Compound; Symmetry; observed; Method; Computed energy gap [eV]
La3AgGeS7; P63; band gap 2.5 eV (hexagonal); HSE06; 2.82